{"compound": "ordered Ga0.5Al0.5P", "space_group": "P-4m2", "system": "+1% biaxial strain in the (001) plane", "method": "RPBE", "average volume per atom [A^3/atom]": 21.8}
{"compound": "RuCuAl4", "space_group": "P4/nmm", "system": "+2% biaxial strain in the (001) plane", "method": "r2SCAN", "density of states within about 0.4 eV of the Fermi energy [states/eV per atom]": 0.387, "energy difference ΔE with respect to the unstrained lattice [meV/atom]": 7.480, "⟨σ∥⟩ (tension positive) [GPa]": 3.785}
{"compound": "HfSeTe", "system": "nanosheet", "method": "HSE06", "calculated lowest direct band-gap energy E_dir [eV]": 1.217}
{"compound": "LiSbS2", "space_group": "Pmmm", "system": "at 8 GPa", "method": "LDA", "average volume per atom [A^3/atom]": 19.0}